DFT results

Hf1 N6 Y4 Zr1 (C2/m) (-2.4% (001) biaxial strain) was studied in DFT-PBEsol (remark: without LO-TO splitting), where its highest Γ-point phonon frequency equals 591 cm-1.